First-principles data

r2SCAN run on BaHfAs₂O₈ (space group C2/m) finished: volume = 15.8 Å^3/atom